Simulation summary

Task: estimate the HSE06 result for Ba4Mg3Li (space group P4/mmm).
Answer: calculated VBM–CBM gap 0.0 eV

Q: What does PBEsol give for orthorhombic Fe$_2$TlTe$_3$ (space group Cmcm, orthorhombic)?
A: The calculated VBM–CBM gap is 0.0 eV.

Q: What does r2SCAN give for monoclinic Ge$_6$S$_3$Se$_2$Te (space group Cm, monoclinic) ((001) biaxial strain, ε = +2.4%)?
A: The calculated VBM–CBM gap is 0.3 eV.

Task: estimate the r2SCAN result for rhombohedral Pt$_4$Cu$_3$ (space group R3, rhombohedral) (uniaxial [1$\bar{1}$00] strain of -1.5%).
Answer: calculated VBM–CBM gap 0.0 eV